formula & space group & case & method & remark & surface energy γ [J/m²] & experiment \\
\hline
Ac3Ni4Si4 & I4/mmm & (001) surface, no spin & r2SCAN+rVV10 & - & 0.51 & - \\
SrCuBi & P6$_{3}$/mmc, #194 & (10-12) surface & r2SCAN+rVV10 & - & 0.80 & - \\
NbOCl3 & Cc & (22-1) surface & r2SCAN+rVV10 & - & 0.19 & - \\
U2V2O11 & C2/m & (001) surface & r2SCAN+rVV10 & - & 0.51 & - \\
ScAuSi & P-6m2, #187 & (10-13) surface & PBE & - & 1.31 & - \\
KNaThP$_{2}$ & P-3m1, #164 & (01-12) surface & r2SCAN+rVV10 & - & 0.54 & - \\
hexagonal WC & - & (10-11) surface & r2SCAN+rVV10 & - & 4.45 & WC (P-6m2): mean surface energy 2.8 J/m² \\
K$_{2}$BeO$_{2}$ & P2$_{1}$/c, #14 & (11-1) surface & r2SCAN+rVV10 & - & 0.50 & - \\
Ba$_{3}$MgS$_{3}$Cl$_{2}$ & P6$_{3}$/mcm, #193 & (10-12) surface & r2SCAN+rVV10 & perhaps lowered by a distortion & 0.44 & - \\
LuYIr2 & Fm-3m & (110) surface & r2SCAN & - & 1.65 & - \\
HfPdPb & P4/nmm, #129 & (001) surface & r2SCAN+rVV10 & - & 0.95 & - \\
KAcTe$_{2}$ & Fm-3m, #225 & (111) surface & r2SCAN+rVV10 & - & 0.43 & - \\
NiPtGe & P-62m, #189 & (20-21) surface, spin-paired calculation & r2SCAN & - & 1.45 & - \\
ThNi$_{2}$Si$_{2}$ & I4/mmm, #139 & (001) surface, spin-paired calculation & PBE & - & 1.82 & - \\
SrSn & Cmcm, #63 & (111) surface & PBE & - & 0.47 & - \\
AlWO$_{4}$ & C2/m, #12 & (11-1) surface & r2SCAN & - & 1.65 & - \\